Simulation summary

strained cells' stresses (r2SCAN+rVV10) gives CaPb4Te5 [I4/m] (temperature: 600, bands: hse06, carriers: holes, doping: 19) a P-wave modulus M as provided to AMSET of 79 GPa.
r2SCAN meta-GGA gives CdZn3Sb8O16 [P222] a net spin moment of 0.00 Bohr magnetons per atom.
r2SCAN+U gives PbHfV₂O₈ [P2₁/c] a net spin moment of 0.00 Bohr magnetons per atom.
HSE06 hybrid DFT predicts that andalusite-type Al₂GeO₅ has a calculated minimum direct band gap of 5.74 eV, a mass density of 3.80 g/cm^3 and a decomposition energy (negative if stable) of 9 meV per atom.
r2SCAN meta-GGA gives Be₂GeSiN₄ [Pmn2₁] (temperature: 300) a highest principal lattice thermal conductivity (LTC) at 300 K from an r2SCAN phonon BTE calculation of 90.71 W m-1 K-1, an isotropic average of the lattice thermal conductivity tensor at 300 K without isotopic disorder (phonon Boltzmann equation, r2SCAN meta-GGA) of 94.25 W m-1 K-1, a Γ_4ph/Γ_total of heat-carrying phonons at 300 K (r2SCAN, BTE) of 1.2 %, a phonon mean free path at 50% cumulative lattice thermal conductivity at 300 K (BTE, r2SCAN) of 260.8 nm, an a-axis lattice thermal conductivity at 300 K (r2SCAN, phonon BTE) of 90.71 W m-1 K-1 and a BTE-calculated b-direction phonon thermal conductivity κph at 300 K in r2SCAN of 68.93 W m-1 K-1.
HSE06 hybrid DFT gives Y(O₂)F [P6̄m2] a calculated minimum direct band gap of 4.93 eV.
r2SCAN meta-GGA gives La₃CuN₃ [P4/mmm] a formation enthalpy of -1.25 eV per atom.
Boltzmann equation in r2SCAN, with Hf's mass set to 91.2 gives ZnHfN₂ [P3m1] (temperature: 300, grain: 20, mass of: Hf, mass: 91.2) a directionally averaged κL at 300 K from the r2SCAN phonon BTE with one element's mass altered of 9.26 W m-1 K-1, a largest eigenvalue of κ_lat (r2SCAN, phonon BTE, T = 300 K, one element's mass altered) of 10.01 W m-1 K-1, a lattice thermal conductivity along the least conductive direction at 300 K (BTE, r2SCAN, one element's atomic mass modified) of 7.76 W m-1 K-1, a κ_lat anisotropy ratio (max/min) at 300 K from the r2SCAN phonon BTE with mass substitution on a single element of 1.29, a r2SCAN BTE isotope-pure κph at T = 300 K, averaged over directions, with one element assigned a different mass of 9.39 W m-1 K-1 and a r²SCAN BTE mode-averaged phonon linewidth normalized by frequency at 300 K with mass substitution on one element of 3.36 %.
r2SCAN meta-GGA predicts that Ir₄Si₃As (001) [Pm] has a specific surface energy of 1.64 J m⁻².
r2SCAN meta-GGA gives the (102) surface of Fe2CoNi [Pmmm] a workfunction of 4.80 eV.
AMSET without the carriers' screening of phonons (r2SCAN's bands fitted to HSE06's, with spin-orbit coupling) gives ZrBr₂ [R3̄m] (temperature: 600, bands: hse06, carriers: electrons, doping: 19) a μe (AMSET, 600 K) of 116 cm2/V·s, a μe (AMSET, 600 K, second-best axis) of 113 cm2/V·s, a relative contribution of polar optical phonons to electron scattering in the pure crystal at 600 K of 47 %, a polar optical phonon scattering rate of electrons in the pure crystal at 600 K of 10.0 per ps, an electron drift mobility μ computed using AMSET at a carrier density of 10¹⁹ cm⁻³ and 600 K of 50 cm2/V·s and an AMSET n-type conductivity at 600 K for n = 10¹⁹ cm⁻³ of 80 S/cm.
r2SCAN+U gives the (321) surface of Cu3AuO2 [I4132] (remark: may be polar) a specific surface energy of 0.94 J m⁻².